{"formula": "second intermediate in the aqueous cleavage of the Si-C bond of Si(OH)2F-CH3 (a cluster model of a low-k organosilicate) by two HF", "case": "3 further explicit waters, etchant at 1 mol/L, its parts already together, associative path; at this point: adduct", "xc": "ωB97M-V/SMD//B3LYP-D4", "WBI(Si–C_leaving)": 0.74, "charge of the central Si in Knizia's intrinsic atomic orbital scheme [e]": 1.87, "intrinsic atomic orbital (IAO) charge of the departing carbon [e]": -0.92}
{"formula": "second TS of Si-C bond breaking in the low-k organosilicate model cluster Si(OH)3-CH3 by HF2⁻ in aqueous solution", "case": "2 further explicit waters, etchant at 1 mol/L, associative path; at this point: Si-C breaks and H transfer", "xc": "ωB97M-V/SMD//B3LYP-D4", "WBI(Si–C_leaving)": 0.36, "charge of the central Si in Knizia's intrinsic atomic orbital scheme [e]": 1.88, "intrinsic atomic orbital (IAO) charge of the departing carbon [e]": -0.95}
{"formula": "intermediate in aqueous OH⁻ etching of the Si-C bond of the organosilicate low-k model cluster Si(OH)3-CH3", "case": "1 further explicit water, etchant at 1 mol/L, associative path; at this point: adduct", "xc": "ωB97M-V/SMD//B3LYP-D4", "WBI(Si–C_leaving)": 0.73, "charge of the central Si in Knizia's intrinsic atomic orbital scheme [e]": 1.78, "intrinsic atomic orbital (IAO) charge of the departing carbon [e]": -0.93}
{"formula": "second transition state in the aqueous cleavage of the Si-C bond of SiH-CH2 at a corner of the cage Si4(CH2)6, whose other corners bear H (a cluster model of SiC) by HF", "case": "3 further explicit waters, etchant at 1 mol/L, direct path with no adduct; at this point: Si-F forms and Si-C breaks", "xc": "ωB97M-V/SMD//B3LYP-D4", "WBI(Si–C_leaving)": 0.13, "charge of the central Si in Knizia's intrinsic atomic orbital scheme [e]": 1.35, "intrinsic atomic orbital (IAO) charge of the departing carbon [e]": -0.85, "Wiberg bond index (WBI) for the incipient Si–F bond": 0.08}
{"formula": "fourth transition state in the aqueous cleavage of the Si-C bond of Si(OH)F2-CH3 (a cluster model of a low-k organosilicate) by F⁻ with NH4⁺", "case": "3 further explicit waters, etchant at 1 mol/L, its parts already together, associative path; at this point: Si-C breaks and H transfer", "xc": "ωB97M-V/SMD//B3LYP-D4", "WBI(Si–C_leaving)": 0.37, "charge of the central Si in Knizia's intrinsic atomic orbital scheme [e]": 1.93, "intrinsic atomic orbital (IAO) charge of the departing carbon [e]": -0.90}